With PBEsol, we obtain for P_Si (site 8 of 9) in ordered Sn0.375Ge0.0625Si0.5625 (space group Cm) (1 in every 27 substituted) a substitution energy E_sub of 0.30 eV. Calculations on Li substituting for Ru in CsCl-type RuSi (space group Pm-3m) (1 in 16) with r²SCAN+SOC (remark: doubtful: it includes the strain energy of another functional's geometry) yield a substitution energy E_sub of 1.84 eV. With r²SCAN+rVV10+SOC, we obtain for Cl_C in Ta3Al2C (space group P4132) (1 in every 4 substituted) a substitution energy E_sub of 3.09 eV. With PBEsol, we obtain for Hf substituting for Sc (site 2 of 3) in LaSc3Zn4 (space group P4/mmm) (1 in 12) a substitution energy E_sub of 0.68 eV. With r2SCAN, we obtain for Sb_N (site 3 of 3) in ordered In0.6Ga0.4N (space group Imm2) (1 in every 15 substituted) a substitution energy E_sub of 3.66 eV. Calculations on Se substituting for P (site 2 of 2) in Ga4NP3 (space group Pmm2) (1 in 12) with HSE06 (remark: doubtful: it includes the strain energy of another functional's geometry) yield a substitution energy E_sub of 0.32 eV. With r²SCAN+rVV10, we obtain for P substituting for Sn in Sr2SnO4 (space group P42/ncm) (1 in 4) a substitution energy E_sub of 1.55 eV. With PET-MAD-S 1.6 (machine-learned potential), we obtain for Sn_Ta in L12 TaCo3 (1 in every 8 substituted) a substitution energy E_sub of 1.77 eV. With r2SCAN, we obtain for Pb_Bi in Rh3GeBi2 (space group Cm) (1 in every 12 substituted) a substitution energy E_sub of 0.10 eV. Calculations on Mg substituting for Pd in PdAl (space group P213) (1 in 16) with r2SCAN (remark: doubtful) yield a substitution energy E_sub of 1.54 eV. With r²SCAN+SOC, we obtain for Se_Zn in chalcopyrite zinc germanium diphosphide (1 in every 8 substituted) a substitution energy E_sub of 3.19 eV. With PBEsol, we obtain for Zn_Pt (site 3 of 4) in MoPt9In2 (space group P4/mmm) (1 in every 18 substituted) a substitution energy E_sub of 0.02 eV. With r²SCAN+rVV10, we obtain for Sb substituting for P (4-fold site) in Sr2MnPt7P3 (space group F222) (1 in 6) (remark: doubtful: it includes the strain energy of another functional's geometry) a substitution energy E_sub of 1.34 eV. With r2SCAN, we obtain for Sb_Se (next to 1 Ag, 2 Al and 1 Sn) in AgAlSnSe4 (space group Imma) (1 in every 16 substituted) a substitution energy E_sub of 2.04 eV. Calculations on I substituting for Se (site 2 of 2) in Y8GaSe4S3 (space group R-3m) (1 in 8) with PET-MAD-S 1.6 (machine-learned potential) yield a substitution energy E_sub of 2.25 eV. With LDA, we obtain for Te_As (site 6 of 8) in ordered Ga0.75Al0.25As (space group P3m1) (1 in every 24 substituted) (remark: doubtful: it includes the strain energy of another functional's geometry) a substitution energy E_sub of 0.87 eV. Calculations on Br_I in Na2TcI6 (space group R-3) (1 in every 24 substituted) with HSE06 (remark: doubtful: it includes the strain energy of another functional's geometry) yield a substitution energy E_sub of -0.87 eV. With r²SCAN+rVV10, we obtain for Na substituting for Sc in rock-salt ScS (space group Fm-3m) (1 in 16) a substitution energy E_sub of 0.47 eV. With MACE-MPA-0 (machine-learned potential), we obtain for As substituting for Se (site 1 of 2) in MgZn5Se4Te2 (space group P31m) (1 in 12) a substitution energy E_sub of 1.59 eV. With PET-OMat-S (machine-learned potential), we obtain for Co substituting for Rh (site 2 of 2) in NbRh (space group Pmma) (1 in 12) a substitution energy E_sub of 0.83 eV. Calculations on Nb_Ta (site 1 of 2) in BiTaO4 (bismuth orthotantalate) (space group P-1) (1 in every 4 substituted) with BLYP (remark: doubtful: it includes the strain energy of another functional's geometry) yield a substitution energy E_sub of 0.88 eV. With r²SCAN+SOC, we obtain for Au_Ru in Ru2B3 (space group P63/mmc) (1 in every 16 substituted) (remark: doubtful: it includes the strain energy of another functional's geometry) a substitution energy E_sub of 4.07 eV. Calculations on Ga_Ge in PdGeS3 (space group C2/m) (1 in every 6 substituted) with r2SCAN (remark: doubtful: it includes the strain energy of another functional's geometry) yield a substitution energy E_sub of 0.03 eV. With SevenNet-l3i5 (machine-learned potential), we obtain for Cu_Ni (next to 5 Ge, 3 Ni, 1 Pd and 1 Si) in Pd4Ni4Ge5Si3 (space group Pm) (1 in every 8 substituted) a substitution energy E_sub of 0.94 eV. With PET-OMat-S (machine-learned potential), we obtain for Sb substituting for Te (site 1 of 3) in TiPt2Se3Te3 (space group P3m1) (1 in 12) (remark: doubtful: it includes the strain energy of another functional's geometry) a substitution energy E_sub of 0.26 eV. Calculations on Sr_Cs in CsRbAs3 (space group Fmmm) (1 in every 6 substituted) with HSE06 (remark: doubtful: it includes the strain energy of another functional's geometry) yield a substitution energy E_sub of 0.56 eV. With HSE06, we obtain for P substituting for O (4-fold site) in Ba4Ta2O9 (space group P63/m) (1 in 18) a substitution energy E_sub of 5.29 eV. Calculations on In_Rh in La2IrRhP2O2 (space group P-4m2) (1 in every 4 substituted) with PBEsol yield a substitution energy E_sub of 3.23 eV. With HSE06, we obtain for Br_S (site 2 of 2) in Zn3S2Se (space group P-4m2) (1 in every 16 substituted) (remark: doubtful: it includes the strain energy of another functional's geometry) a substitution energy E_sub of 2.30 eV. Calculations on Ge substituting for Ga in Ba2GaSn6 (space group Fm-3m) (1 in 4) with r2SCAN yield a substitution energy E_sub of 0.42 eV. Calculations on Co_Ni in Cu3Au-type Ni3Sn (1 in every 24 substituted) with PBEsol yield a substitution energy E_sub of 0.59 eV. With PET-OMat-S (machine-learned potential), we obtain for Hg substituting for Al in double perovskite Sr2AlTaO6 (space group Fm-3m) (1 in 4) a substitution energy E_sub of 9.92 eV.